Computed values

MnRu2Ir5 [I4/mmm] / DFT (r2SCAN) / imaginary part of the interband dielectric function at 3 eV 24 / imaginary part of the interband dielectric function at 5 eV 6.8
Zr9Al4O3 [P63/mmc] / DFT (r2SCAN) / imaginary part of the interband dielectric function at 3 eV 17 / imaginary part of the interband dielectric function at 5 eV 9.2
SrCu4Ga6 [P-6m2] / DFT (r2SCAN) / imaginary part of the interband dielectric function at 0.5 eV 146 / imaginary part of the interband dielectric function at 0.75 eV 76 / imaginary part of the interband dielectric function at 1 eV 66 / imaginary part of the interband dielectric function at 1.25 eV 46 / imaginary part of the interband dielectric function at 1.5 eV 37 / imaginary part of the interband dielectric function at 2 eV 24
Sc8C3ON3 [R-3m] / DFT (r2SCAN) / imaginary part of the interband dielectric function at 0.5 eV 12 / imaginary part of the interband dielectric function at 0.75 eV 18 / imaginary part of the interband dielectric function at 1 eV 14 / imaginary part of the interband dielectric function at 1.25 eV 14 / imaginary part of the interband dielectric function at 1.5 eV 9.9 / imaginary part of the interband dielectric function at 2 eV 7.0
Sr2Pd3Ge [R-3m] / DFT (r2SCAN) / imaginary part of the interband dielectric function at 3 eV 7.2 / imaginary part of the interband dielectric function at 5 eV 5.9
ordered Hf0.5Ti0.5Ir [Cmcm] / DFT (r2SCAN) / imaginary part of the interband dielectric function at 0.5 eV 40 / imaginary part of the interband dielectric function at 0.75 eV 27 / imaginary part of the interband dielectric function at 1 eV 28 / imaginary part of the interband dielectric function at 1.25 eV 29 / imaginary part of the interband dielectric function at 1.5 eV 30 / imaginary part of the interband dielectric function at 2 eV 23
Sc5Ru4Pt [P4/mmm] / DFT (r2SCAN) / imaginary part of the interband dielectric function at 3 eV 13 / imaginary part of the interband dielectric function at 5 eV 12
Y6Zn5Sn [Immm] / DFT (r2SCAN) / imaginary part of the interband dielectric function at 0.5 eV 29 / imaginary part of the interband dielectric function at 0.75 eV 11 / imaginary part of the interband dielectric function at 1 eV 14 / imaginary part of the interband dielectric function at 1.25 eV 26 / imaginary part of the interband dielectric function at 1.5 eV 27 / imaginary part of the interband dielectric function at 2 eV 22
CoPtGe2 [Pmc21] / DFT (r2SCAN) / imaginary part of the interband dielectric function at 0.5 eV 5.9 / imaginary part of the interband dielectric function at 0.75 eV 12 / imaginary part of the interband dielectric function at 1 eV 15 / imaginary part of the interband dielectric function at 1.25 eV 20 / imaginary part of the interband dielectric function at 1.5 eV 22 / imaginary part of the interband dielectric function at 2 eV 26
Ir6ZnGa5 [Cmmm] / DFT (r2SCAN) / imaginary part of the interband dielectric function at 3 eV 13 / imaginary part of the interband dielectric function at 5 eV 6.8
Pd2Bi [Cmcm] / DFT (r2SCAN) / imaginary part of the interband dielectric function at 0.5 eV 68 / imaginary part of the interband dielectric function at 0.75 eV 43 / imaginary part of the interband dielectric function at 1 eV 33 / imaginary part of the interband dielectric function at 1.25 eV 29 / imaginary part of the interband dielectric function at 1.5 eV 28 / imaginary part of the interband dielectric function at 2 eV 24
CaPtGe [Imm2] / DFT (r2SCAN) / imaginary part of the interband dielectric function at 3 eV 8.5 / imaginary part of the interband dielectric function at 5 eV 7.6
V2RhC [R3m] / DFT (r2SCAN) / imaginary part of the interband dielectric function at 0.5 eV 85 / imaginary part of the interband dielectric function at 0.75 eV 107 / imaginary part of the interband dielectric function at 1 eV 56 / imaginary part of the interband dielectric function at 1.25 eV 52 / imaginary part of the interband dielectric function at 1.5 eV 47 / imaginary part of the interband dielectric function at 2 eV 30
Y2NiAu [Amm2] / DFT (r2SCAN) / imaginary part of the interband dielectric function at 0.5 eV 50 / imaginary part of the interband dielectric function at 0.75 eV 58 / imaginary part of the interband dielectric function at 1 eV 32 / imaginary part of the interband dielectric function at 1.25 eV 25 / imaginary part of the interband dielectric function at 1.5 eV 20 / imaginary part of the interband dielectric function at 2 eV 17
La2AgZn4In3 [P-4m2] / DFT (r2SCAN) / imaginary part of the interband dielectric function at 0.5 eV 70 / imaginary part of the interband dielectric function at 0.75 eV 37 / imaginary part of the interband dielectric function at 1 eV 25 / imaginary part of the interband dielectric function at 1.25 eV 23 / imaginary part of the interband dielectric function at 1.5 eV 21 / imaginary part of the interband dielectric function at 2 eV 21
Sc2Zn3In3 [Pm] / DFT (r2SCAN) / imaginary part of the interband dielectric function at 3 eV 16 / imaginary part of the interband dielectric function at 5 eV 8.7
ordered Pd2Sb0.5P0.5 [Cmc21] / DFT (r2SCAN) / imaginary part of the interband dielectric function at 0.5 eV 62 / imaginary part of the interband dielectric function at 0.75 eV 42 / imaginary part of the interband dielectric function at 1 eV 35 / imaginary part of the interband dielectric function at 1.25 eV 34 / imaginary part of the interband dielectric function at 1.5 eV 27 / imaginary part of the interband dielectric function at 2 eV 21
FeNiPd6 [P4/mmm] / DFT (r2SCAN) / imaginary part of the interband dielectric function at 3 eV 12 / imaginary part of the interband dielectric function at 5 eV 5.1
Y2Pd6Si [Fm-3m] / DFT (r2SCAN) / imaginary part of the interband dielectric function at 0.5 eV 148 / imaginary part of the interband dielectric function at 0.75 eV 67 / imaginary part of the interband dielectric function at 1 eV 28 / imaginary part of the interband dielectric function at 1.25 eV 14 / imaginary part of the interband dielectric function at 1.5 eV 16 / imaginary part of the interband dielectric function at 2 eV 17
TiTaAlC [P-3m1] / DFT (r2SCAN) / imaginary part of the interband dielectric function at 3 eV 16 / imaginary part of the interband dielectric function at 5 eV 12
MgCu2Zn2 [R-3m] / DFT (r2SCAN) / imaginary part of the interband dielectric function at 3 eV 16 / imaginary part of the interband dielectric function at 5 eV 4.2
SnIrO4 [Cmmm] / DFT (r2SCAN) / imaginary part of the interband dielectric function at 3 eV 3.1 / imaginary part of the interband dielectric function at 5 eV 3.6
CaPd2AsP [I4/mmm] / DFT (r2SCAN) / imaginary part of the interband dielectric function at 0.5 eV 71 / imaginary part of the interband dielectric function at 0.75 eV 56 / imaginary part of the interband dielectric function at 1 eV 35 / imaginary part of the interband dielectric function at 1.25 eV 23 / imaginary part of the interband dielectric function at 1.5 eV 19 / imaginary part of the interband dielectric function at 2 eV 11
Pd3Ag2Al [Cmmm] / DFT (r2SCAN) / imaginary part of the interband dielectric function at 3 eV 8.6 / imaginary part of the interband dielectric function at 5 eV 4.9